First-principles data

| compound | symmetry | method | bulk elastic modulus [GPa] |
|---|---|---|---|
| triclinic Li4Mn9O20 | P-1, triclinic | r2SCAN+U | 83 |
| hexagonal KTi12Sn2Bi4Sb8 | P6/mmm, hexagonal | r2SCAN+rVV10 | 56 |